| crystal | space group | method | remark | result | experiment |
|---|---|---|---|---|---|
| PbSrTi2O6 | Fm-3m | DFT-LDA | - | Voigt–Reuss–Hill shear modulus 114.3 GPa; VRH-averaged elastic modulus E 288.8 GPa; C<sub>11</sub> 362.6 GPa; C<sub>12</sub> 123.9 GPa; C<sub>44</sub> 111.0 GPa | - |
| CsGeBrCl2 | P4/mmm | PET-OMat-S (machine-learned potential) | - | Voigt–Reuss–Hill shear modulus 12.79 GPa; VRH-averaged elastic modulus E 32.77 GPa; C<sub>11</sub> 50.76 GPa; C<sub>12</sub> 16.32 GPa; C<sub>13</sub> 10.16 GPa; C<sub>33</sub> 50.30 GPa | - |
| CdHgSTe | No. 156 | Stillinger-Weber (force field) | - | Voigt–Reuss–Hill shear modulus 20.66 GPa; VRH-averaged elastic modulus E 54.63 GPa; C<sub>11</sub> 78.81 GPa; C<sub>12</sub> 39.49 GPa; C<sub>13</sub> 34.37 GPa; C<sub>33</sub> 85.64 GPa | - |
| NbRuO<sub>4</sub> | No. 65 | PET-OMat-S (machine-learned potential) | - | Voigt–Reuss–Hill shear modulus 78.13 GPa; VRH-averaged elastic modulus E 209.1 GPa; ν<sub>H</sub> 0.338; isotropic aggregate V<sub>P</sub> 7.188 km s⁻¹; aggregate shear-wave velocity V<sub>S</sub> 3.555 km s⁻¹; Debye temperature from elastic constants 525.6 K | - |
| CuCo6Ni5 | P3m1 | EAM (force field) | - | Voigt–Reuss–Hill shear modulus 69.45 GPa; VRH-averaged elastic modulus E 182.9 GPa; C<sub>11</sub> 275.5 GPa; C<sub>12</sub> 141.8 GPa; C<sub>13</sub> 92.43 GPa; C<sub>33</sub> 295.0 GPa | - |
| Ga<sub>2</sub>Pd<sub>2</sub>Sr | No. 139 | MACE-MPA-0 (machine-learned potential) | - | Voigt–Reuss–Hill shear modulus 21.60 GPa; VRH-averaged elastic modulus E 57.61 GPa; C<sub>11</sub> 93.52 GPa; C<sub>12</sub> 29.16 GPa; C<sub>13</sub> 48.31 GPa; C<sub>33</sub> 80.62 GPa | - |
| VAgTe<sub>2</sub> | No. 166 | PET-OMat-S (machine-learned potential) | not the ground state | Voigt–Reuss–Hill shear modulus 8.19 GPa; VRH-averaged elastic modulus E 23.30 GPa; C<sub>11</sub> 57.25 GPa; C<sub>12</sub> 36.90 GPa; C<sub>13</sub> 51.89 GPa; C<sub>33</sub> 84.97 GPa | - |
| Ni<sub>4</sub>Pt<sub>2</sub>FeMn | No. 12 | MACE-MPA-0 (machine-learned potential) | - | Voigt–Reuss–Hill shear modulus 97.20 GPa; VRH-averaged elastic modulus E 252.3 GPa; ν<sub>H</sub> 0.298; isotropic aggregate V<sub>P</sub> 5.310 km s⁻¹; aggregate shear-wave velocity V<sub>S</sub> 2.848 km s⁻¹; Debye temperature from elastic constants 405.4 K | - |
| V<sub>2</sub>SiN<sub>2</sub>S<sub>2</sub> | No. 187 | GGA-PBE | doubtful | Voigt–Reuss–Hill shear modulus 119.2 GPa; VRH-averaged elastic modulus E 294.3 GPa; C<sub>11</sub> 354.0 GPa; C<sub>12</sub> 157.2 GPa; C<sub>13</sub> 68.14 GPa; C<sub>33</sub> 369.2 GPa | - |
| diamond cubic silicon | - | Tersoff (force field) | - | Voigt–Reuss–Hill shear modulus 51.68 GPa; VRH-averaged elastic modulus E 131.8 GPa; energy relative to the lonsdaleite phase 0.000 meV/atom; ν<sub>H</sub> 0.275; theoretical Vickers hardness (H<sub>v</sub>, empirical model) 7.803 GPa; isotropic aggregate V<sub>P</sub> 8.462 km s⁻¹ | shear modulus = 68.1 GPa (Voigt average of single-crystal constants), Young's modulus = 160 GPa (298 K), Poisson's ratio = 0.23 (substrate), microindentation hardness = 1150 kgf/mm², or 11.28 GPa, longitudinal speed of sound = 9050 m/s (average value) |
| SnGe | F-43m | GFN1-xTB (tight binding) | - | Voigt–Reuss–Hill shear modulus 22.94 GPa; VRH-averaged elastic modulus E 61.58 GPa; C<sub>11</sub> 86.49 GPa; C<sub>12</sub> 54.33 GPa; C<sub>44</sub> 29.10 GPa | - |
| AlSc<sub>2</sub>InN<sub>4</sub> | No. 115 | r2SCAN meta-GGA | - | Voigt–Reuss–Hill shear modulus 53.13 GPa; VRH-averaged elastic modulus E 143.3 GPa; C<sub>11</sub> 263.8 GPa; C<sub>12</sub> 79.97 GPa; C<sub>13</sub> 138.7 GPa | - |